Simulation summary

Q: What does DFT-r2SCAN give for beta-Sn3N4 [P63/m]?
A: The lowest optical phonon at the zone centre (negative if imaginary) is 61.92 cm⁻¹.

Task: estimate the MACE-MPA-0 (machine-learned potential) result for Sr2HfPbO6 [Pmm2].
Answer: lowest optical phonon at the zone centre (negative if imaginary) -46.36 cm⁻¹

Task: estimate the PET-OMat-S (machine-learned potential) result for w-BN [P63mc] (+2% biaxial strain in the (10-10) plane).
Answer: lowest optical phonon at the zone centre (negative if imaginary) 452.5 cm⁻¹

Q: What does PET-OMat-S (machine-learned potential) give for HfCoNiSi2 [I-4m2]?
A: The lowest optical phonon at the zone centre (negative if imaginary) is 135.1 cm⁻¹.

Q: What does PBE+D3 give for MgZnO2 [R-3m] (+2.4% biaxial strain in the (0001) plane, other dimensions held) (remark: doubtful)?
A: The lowest optical phonon at the zone centre (negative if imaginary) is 151.9 cm⁻¹.

Task: estimate the DFT-PBEsol result for K2PdC2 [P-3m1].
Answer: lowest optical phonon at the zone centre (negative if imaginary) 54.56 cm⁻¹, mean electronic relative permittivity 5.605 and long-wavelength refractive index (mean over directions) 2.368

Q: What does SevenNet-l3i5 (machine-learned potential) give for Cs4TlF5 [C2/m]?
A: The lowest optical phonon at the zone centre (negative if imaginary) is -49.95 cm⁻¹.

Task: estimate the SevenNet-l3i5 (machine-learned potential) result for Na2Mn2CS [P4mm] (remark: doubtful: it relaxed to a cell whose proportions differ from the given one's by over 8%).
Answer: lowest optical phonon at the zone centre (negative if imaginary) 101.4 cm⁻¹